First-principles data

Compound & Space group & Case & Method & Result \\
\hline
B4 Cr1 Ho1 & Pbam & (100) slab, top layer B (out of HoCrB2), then B, HoCrB (out of HoCrB2) and B & DFT (r2SCAN) & outer atoms move out from slab middle (B) -0.30 Å \\
Fe1 Ge1 Mn1 & Pmmn & (100) slab, top layer half a layer of Fe1 Ge1 Mn1, then Fe1 Ge1 Mn1 & DFT (r2SCAN) & outer atoms move out from slab middle (Mn) -0.29 Å; outer atoms move out from slab middle (Fe) -0.19 Å; outer atoms move out from slab middle (Ge) 0.14 Å \\
B6 Na2 O11 Zn1 & C2/c & (100) slab, top layer half a layer of ZnO, then O & DFT (r2SCAN) & outer atoms move out from slab middle (Zn) -0.02 Å; outer atoms move out from slab middle (O) 0.17 Å \\
La2 Ni2 Zn1 & Immm & (011) slab, top layer La, then Ni & DFT (r2SCAN) & outer atoms move out from slab middle (La) 0.05 Å \\
Sc4As3Se & Cmmm & (201) surface, ending in Sc4As3Se over Sc4As3Se & DFT (r2SCAN) & outer atoms move out from slab middle (Sc) -0.15 Å; outer atoms move out from slab middle (As) 0.11 Å; outer atoms move out from slab middle (Se) 0.09 Å \\
B2 Ir3 La1 & P6/mmm & (10-10) slab, top layer half a layer of LaIr, then B & DFT (r2SCAN) & outer atoms move out from slab middle (La) -0.28 Å; outer atoms move out from slab middle (Ir) -0.20 Å \\
Ga2 Mg5 Sr1 & Immm & (011) slab, top layer half a layer of Sr, then Mg & DFT (r2SCAN) & outer atoms move out from slab middle (Sr) -0.41 Å \\
K1 O12 P4 Sm1 & C2/c & (010) slab, top layer 2 O, then 2 O & DFT (r2SCAN) & outer atoms move out from slab middle (O) 0.03 Å \\
cubic Co2NbSn & - & (111) slab, top layer half a layer of Sn, then Co & DFT (r2SCAN) & outer atoms move out from slab middle (Sn) -0.10 Å \\
TiNiSi-type LaPtSn & Pnma & (001) slab, top layer La, then PtSn & DFT (r2SCAN) & outer atoms move out from slab middle (La) -0.21 Å \\
HgCN2 & P21/c & (010) surface, ending in CN2 over Hg & r2SCAN+rVV10 & outer atoms move out from slab middle (C) 0.07 Å \\
Ge1 Mg1 Ni1 & Pnma & (101) slab, top layer Mg2Ge, then Ni & DFT (r2SCAN) & outer atoms move out from slab middle (Mg) -0.10 Å; outer atoms move out from slab middle (Ge) -0.04 Å \\
Co1 Pu3 & Cmcm & (021) slab, top layer Pu, then PuCo & DFT (r2SCAN) & outer atoms move out from slab middle (Pu) -0.21 Å \\
Al1 N1 Ti3 & Pm-3m & (111) slab, top layer half a layer of N, then Ti3Al & DFT (r2SCAN) & outer atoms move out from slab middle (N) -0.29 Å \\
Cr1 La2 S6 Sc1 & P21/c & (10-1) slab, top layer S, then S and S & DFT (r2SCAN) & outer atoms move out from slab middle (S) -0.05 Å \\
Al1 O6 Y3 & R-3 & (21-34) slab, top layer Y2O3, then YO3 & DFT (r2SCAN) & outer atoms move out from slab middle (O) -0.10 Å; outer atoms move out from slab middle (Y) -0.30 Å \\
CrB-type LaGa & Cmcm & (001) surface, ending in LaGa over LaGa & DFT (r2SCAN) & outer atoms move out from slab middle (La) -0.05 Å; outer atoms move out from slab middle (Ga) -0.32 Å \\
Rb2Pt3US6 & Fmmm & (010) surface, ending in half a plane of Rb over Rb & DFT (r2SCAN) & outer atoms move out from slab middle (Rb) -0.18 Å \\
Al1 In1 N2 & Pna21 & (100) slab, top layer InN, then Al & DFT (r2SCAN) & outer atoms move out from slab middle (In) -0.14 Å; outer atoms move out from slab middle (N) -0.07 Å \\
Ca3 Tl1 & Fm-3m & (110) slab, top layer Ca3 Tl1, then Ca3 Tl1 & DFT (r2SCAN) & outer atoms move out from slab middle (Tl) -0.24 Å \\
L12 ScPd3 & Pm-3m & (110) surface, ending in half a plane of Pd over ScPd & DFT (r2SCAN) & outer atoms move out from slab middle (Pd) -0.14 Å \\
NaLa6OsI12 & R-3 & (10-10) surface, ending in I over I, I, La, I, La, I, I, La and NaOs & r2SCAN+rVV10 & outer atoms move out from slab middle (I) -0.01 Å \\
Bi1 F1 S2 Sr1 & P4/nmm & (112) slab, top layer SrS, then Bi & r2SCAN+rVV10 & outer atoms move out from slab middle (S) -0.09 Å; outer atoms move out from slab middle (Sr) -0.32 Å \\
La3 N6 V2 & I4/mmm & (101) slab, top layer VN, then N & DFT (r2SCAN) & outer atoms move out from slab middle (V) -0.17 Å; outer atoms move out from slab middle (N) 0.08 Å \\
Hf1 Mg1 N2 & R-3m & (10-14) slab, top layer Hf1 Mg1 N2, then Hf1 Mg1 N2 & DFT (r2SCAN) & outer atoms move out from slab middle (N) -0.02 Å; outer atoms move out from slab middle (Hf) -0.07 Å; outer atoms move out from slab middle (Mg) -0.04 Å \\
La3 O7 Ti2 & I4/mmm & (101) slab, top layer half a layer of La, then O, La and O & DFT (r2SCAN) & outer atoms move out from slab middle (La) -0.41 Å \\
SrBiTaO6 & P-31c & (10-12) surface, ending in 2 O over O & DFT (r2SCAN) & outer atoms move out from slab middle (O) -0.06 Å \\
Mn2AlB2 (manganese aluminium boride) & P4/mbm & (100) slab, top layer Mn, then B & DFT (r2SCAN) & outer atoms move out from slab middle (Mn) 0.18 Å \\
B2 Mg1 O6 Sn1 & R-3 & (01-12) slab, top layer half a layer of O, then half a layer of B2O2, half a layer of O and MgSn & DFT (r2SCAN) & outer atoms move out from slab middle (O) -1.82 Å \\
As1 Sb2 Se2 & C2/m & (10-1) slab, top layer Sb, then Se and As & r2SCAN+rVV10 & outer atoms move out from slab middle (Sb) -0.45 Å \\
Al1 Cr1 F6 & R-3 & (01-12) slab, top layer F, then 2 F & r2SCAN+U & outer atoms move out from slab middle (F) 0.03 Å \\
Ir2 La1 Mg5 & Immm & (011) slab, top layer half a layer of La, then Mg & DFT (r2SCAN) & outer atoms move out from slab middle (La) -0.38 Å \\